First-principles data

HgGa$_4$Sb$_4$Te [R3m, no. 160], ε_[11$\bar{2}$0] = +2%, uniaxial by B3PW91 => computed smallest direct gap 0.575 eV
Cs$_3$RbSb$_2$F$_{10}$ [Amm2, no. 38] by r²SCAN => energy of formation -2.84 eV per atom